DFT results

Ca4PdAg3 [Pmm2, orthorhombic]
functional: r2SCAN
theoretical energy gap: 0.00 eV

TaMo3 [Imma, orthorhombic]
functional: r2SCAN
theoretical energy gap: 0.00 eV

Cs3Np3SnS8 [R-3m]
functional: HSE06
theoretical energy gap: 0.00 eV

Cs2AmBr5 [Pnma, orthorhombic]
functional: r²SCAN+rVV10
theoretical energy gap: 0.35 eV

CsSnVBr6 [P312, trigonal]
functional: HSE06
theoretical energy gap: 1.04 eV

BaSrHf2O6 [I-42m]
functional: HSE06
theoretical energy gap: 5.50 eV

RbCaCoH6 [F-43m, cubic]
functional: r2SCAN
theoretical energy gap: 2.38 eV

Li2GaBO4 [I-4, tetragonal]
functional: HSE06
theoretical energy gap: 6.58 eV